When Cu2CdSnS2Te2 [C2] is calculated with DFT (PBEsol), the Debye temperature (elastic) is 225.0 K.

We ran DFT (PBEsol) on K2NaLiSSe [Pmm2] and found that its Debye temperature (elastic) is 271.2 K.

When BaSrPdAl [R3m] is calculated with DFT (PBEsol), the Debye temperature (elastic) is 101.0 K.

We ran r2SCAN meta-GGA on LuO2 [C2/m] and found that its Debye temperature (elastic) is 411.9 K.

When Li4SO3H4 [Pm] is calculated with MACE-MPA-0 (machine-learned potential), the Debye temperature (elastic) is 543.5 K.

We ran DFT (PBEsol) on Sr2CdPAs [P2_1/m] and found that its Debye temperature (elastic) is 220.0 K.

When RbTlBa2Cl6 [R3] is calculated with r2SCAN meta-GGA, the Debye temperature (elastic) is 119.1 K.

When SrPdTe [P-6m2] is calculated with rev-vdW-DF2, the Debye temperature (elastic) is 203.3 K.

When Cu2InScO4 [P2/m] is calculated with r2SCAN meta-GGA, the Debye temperature (elastic) is 385.4 K.

When CsLiTe [P4/nmm] is calculated with DFT (PBEsol), the Debye temperature (elastic) is 152.9 K.

We ran DFT (PBEsol) on LaBiO2Te [I4mm] and found that its Debye temperature (elastic) is 246.0 K.

We ran DFT (PBEsol) on RbLiMgSe2 [I-4m2] and found that its Debye temperature (elastic) is 220.8 K.

When ScZr4In [Cmmm] is calculated with r2SCAN meta-GGA, the Debye temperature (elastic) is 280.5 K.

When Cs4BeSb2 [R-3m] is calculated with DFT (PBEsol), the Debye temperature (elastic) is 103.2 K.

When Ba2Sb2O2Te3 [C2/m] is calculated with MACE-MPA-0 (machine-learned potential), the Debye temperature (elastic) is 188.0 K.

We ran DFT (PBEsol) on BeZnTe2 [Pmc2_1] and found that its Debye temperature (elastic) is 267.8 K.

We ran r2SCAN meta-GGA on SnGe4Se2Te3 [Cm] and found that its Debye temperature (elastic) is 206.4 K.

When K4Pb2S2TeSe [Pm] is calculated with PET-OMAD-S (machine-learned potential), the Debye temperature (elastic) is 120.6 K.

When HfRu2TiO8 [Cmmm] is calculated with r2SCAN meta-GGA, the Debye temperature (elastic) is 544.3 K.

We ran MACE-MPA-0 (machine-learned potential) on Ta5WLi4 [Cmmm] (remark: doubtful: it relaxed to a cell whose proportions differ from the given one's by over 8%) and found that its Debye temperature (elastic) is 169.9 K.

When YPtPdIn [F-43m] is calculated with DFT (PBEsol), the Debye temperature (elastic) is 212.8 K.

When Sr2Ag2Al [Immm] is calculated with DFT (PBEsol), the Debye temperature (elastic) is 216.7 K.

When TiRhAl2 [P4/mmm] is calculated with r2SCAN meta-GGA, the Debye temperature (elastic) is 516.3 K.

We ran PET-OMAD-S (machine-learned potential) on CaCl2 [Fm-3m] and found that its Debye temperature (elastic) is 278.4 K.

We ran DFT (PBEsol) on Hf2LiIn [P4/mmm] and found that its Debye temperature (elastic) is 239.4 K.

We ran SevenNet-0 (machine-learned potential) on Sn2Ge3Si3 [Amm2] and found that its Debye temperature (elastic) is 239.9 K.

When PbZn3TeS3 [Pm] is calculated with DFT (PBEsol), the Debye temperature (elastic) is 206.7 K.

When CsRb3Te2 [P-4m2] is calculated with DFT (PBEsol), the Debye temperature (elastic) is 109.3 K.

We ran HSE06 hybrid DFT on La2AsTe [R-3m] and found that its Debye temperature (elastic) is 249.7 K.

When Sr6CuN [C2/m] is calculated with DFT (PBEsol), the Debye temperature (elastic) is 179.2 K.

When Zn4SSe2Te [R3m] is calculated with DFT (PBEsol), the Debye temperature (elastic) is 272.0 K.

We ran DFT (PBEsol) on In2GaAlP4 [P-4m2] and found that its Debye temperature (elastic) is 361.7 K.